MS2 run on TlGe3SbTe5 (space group Cm, no. 8), neutral Tl interstitial, 30-atom cell, chemical potentials of the pure elements (remark: doubtful: it includes the strain energy of another functional's geometry) finished: ΔEf = 0.5 eV
HSE run on Ta3WC3 (space group R3m, no. 160), neutral Ta-site vacancy (site 2 of 3), 28-atom cell, chemical potentials of the pure elements (remark: doubtful: it includes the strain energy of another functional's geometry) finished: ΔEf = 4.4 eV
r²SCAN+rVV10 run on CaGe3S4 (space group Pm, no. 6), neutral Ca-site vacancy, 32-atom cell, chemical potentials of the pure elements (remark: doubtful: it includes the strain energy of another functional's geometry) finished: ΔEf = 5.3 eV
r²SCAN run on GeSi3C3Sn (space group C2, no. 5), neutral Si-on-Sn antisite, 32-atom cell, chemical potentials of the pure elements finished: ΔEf = -1.0 eV